Computed values

Crystal & Space group & Theory & Interband ε2 (0.5 eV) & Interband ε2 (0.75 eV) & Interband ε2 (1 eV) & Interband ε2 (1.25 eV) & Interband ε2 (1.5 eV) & Interband ε2 (2 eV) \\
\hline
Sr2Ag4Ga3Al & P-4m2 & DFT (r2SCAN) & 89 & 38 & 27 & 22 & 24 & 12 \\